Calculated properties

Q: What does r2SCAN+rVV10 give for single-layer NbOCl2 with the NbOI2-type structure (at -1% biaxial strain, relaxed from a polar start) (remark: this method missed its lab check)?
A: The polar displacement of the metals along the metal-oxygen chain axis is 0.078 Å.

Task: estimate the r2SCAN+rVV10 result for monolayer TaOClI in the NbOI2 structure, Cl on the upper side and I on the lower side (relaxed from a polar start) (remark: this method missed its lab check; it has no polar well).
Answer: polar displacement of the metals along the metal-oxygen chain axis 0.000 Å

Task: estimate the r2SCAN+rVV10 result for monolayer NbOFCl in the NbOI2 structure, F on the upper side and Cl on the lower side (relaxed from a polar start) (remark: this method missed its lab check; another form is lower than the polar one).
Answer: polar displacement of the metals along the metal-oxygen chain axis 0.088 Å